DFT results

Formula; Case; Functional; Volume per cation site [Å3]; c/a ratio
h-BN-like ZnO with 2.08% Si and 2.08% compensating vacancies on the cation sublattice, constrained to be planar; fully relaxed, single Zn46SiO48 SQS; r2SCAN+rVV10; 22.29; 1.299